| crystal | space group | case | theory | result |
|---|---|---|---|---|
| AgAlMg2Te4 | I-42m, no. 121 | (100) plane strained biaxially by -0.5% | HSE06 | computed band gap 2.64 eV |
| Hg2Se2TeZn | I-4m2, no. 119 | - | SevenNet-0 (machine-learned potential) | elastic constant C44 14.29 GPa; Poisson's ratio (Hill average) 0.376; longitudinal speed of sound in a polycrystal 2.878 km/s; transverse speed of sound in a polycrystal 1.282 km/s; elastic Debye temperature 138.4 K |